| Crystal | System | Method | Remark | Smallest-magnitude principal value of the ¹³⁹La hyperfine tensor [MHz] | Intermediate-magnitude principal value of the ¹³⁹La hyperfine tensor [MHz] | ¹³⁹La A-tensor principal component (largest in magnitude) [MHz] |
|---|---|---|---|---|---|---|
| hexagonal La₂O₃ | aluminum dopant on a lanthanum site (AlLa), charge +1, spin 1/2, about Cs symmetry, nucleus: La with 7 O at 2.34 to 2.80 Å, 2.8 Å from the atom with the most spin, mean of 2 alike | HSE06 | the isotropic part lacks core polarization | -9.07 | -10.2 | -12.7 |